First-principles data

We ran PBE on InLiO in No. 123 and found that its atomic volume is 14.0 Å3/atom.